DFT results

Within PBE+D3(BJ), a neutral Ga vacancy (VGa) (site 1 of 4) in InGa<sub>2</sub>N<sub>3</sub> [P3m1] (36-atom simulation cell) is found to have a computed gap between filled and empty levels of 0.000 eV.